Calculated properties

According to PET-OMat-S (machine-learned potential), Pt2NiAl4 in R-3m, rhombohedral (remark: without LO-TO splitting) has a top zone-centre optical mode of 329 1/cm. According to MACE-MPA-0 (machine-learned potential), MgIr2S6 in Cmmm, orthorhombic (remark: without LO-TO splitting) has a top zone-centre optical mode of 402 1/cm. At the MACE-MPA-0 (machine-learned potential) level, Hf5Zn3 in P4/mmm, tetragonal (remark: without LO-TO splitting) shows a top zone-centre optical mode of 155 1/cm. According to DFT-PBEsol, Cu5WSi4 in P4/mmm (remark: without LO-TO splitting) has a top zone-centre optical mode of 335 1/cm. At the PET-OMat-S (machine-learned potential) level, Mg2Hf2Ti in I4/mmm, tetragonal (remark: without LO-TO splitting) shows a top zone-centre optical mode of 233 1/cm. At the PET-OMat-S (machine-learned potential) level, CaCoRh4P2 in Immm, orthorhombic (remark: without LO-TO splitting) shows a top zone-centre optical mode of 401 1/cm. At the PET-MAD-S 1.6 (machine-learned potential) level, PbCd4S3Se2 in Imm2, orthorhombic (remark: without LO-TO splitting) shows a top zone-centre optical mode of 273 1/cm. According to SevenNet-0 (machine-learned potential), TaRuPt4 in F-43m, cubic (remark: without LO-TO splitting) has a top zone-centre optical mode of 282 1/cm.